Computed values

MgCdZn2Se4 (I-42m), H at an interstitial site (H_i), in the growth limit that most favours this defect; r²SCAN+rVV10 with HSE06 band edges; formation energy with Fermi level at valence band top (charge +1) 0.57 eV; formation energy with Fermi level at valence band top (charge -1) 3.81 eV
Ba2MnB6O12 (R-3), (01-15) facet, top layer O, then O, O and B, from the bulk band edges; DFT-HSE06; electron affinity 0.71 eV
AgZnGaS3 (Cm), Zn-on-Ga antisite (Zn_Ga), in the growth limit that most favours this defect; r²SCAN with HSE06 band edges (remark: further charges may be stable); formation energy with Fermi level in mid gap -0.14 eV
LaMg2Ni2 (C2/m), (100) facet, top layer a half layer of La, then Mg; DFT-r2SCAN; tensile surface stress averaged over directions 0.7 N/m
wurtzite GaN (P6_3mc), Al–Li defect pair (Al_Ga–Li_Ga); DFT-HSE06; binding energy (positive if they attract) (Fermi level at the valence band's top) 0.03 eV; binding energy (positive if they attract) (Fermi level at mid-gap) 0.05 eV; binding energy (positive if they attract) (Fermi level at the conduction band's bottom) 0.05 eV; binding energy (positive if they attract) (between neutral defects) 0.04 eV
MgIn2N2 (R-3m), (10-14) facet, top layer In, then N; DFT-r2SCAN; surface energy 0.90 J/m²
Ca2LaMn2O7 (Cmcm); DFT-r2SCAN; volume 11.8 Å³ per atom
B-type Sc2O3 (C2/m), self-trapped electron; DFT-r2SCAN; trapping energy 0.24 eV; level below conduction band 0.85 eV; distortion energy 0.61 eV